Computed values

- LaNbPt2Sn2 [Pmn21]: r2SCAN meta-GGA per-atom electron population of the occupied Pt(5d) states 8.8, barycentre of the filled part of the Pt 5d band referenced to the valence band edge Ev -3.92 eV, per-atom electron population of the occupied Sn(5s) states 1.4, barycentre of the filled part of the Sn 5s band referenced to the valence band edge Ev -7.59 eV, per-atom electron population of the occupied Sn(5p) states 2.9, barycentre of the filled part of the Sn 5p band referenced to the valence band edge Ev -2.70 eV
- Zr2InB2 [Cmmm]: r2SCAN meta-GGA per-atom electron population of the occupied B(2p) states 2.5, mean energy of the filled boron 2p states measured from the Fermi level -4.13 eV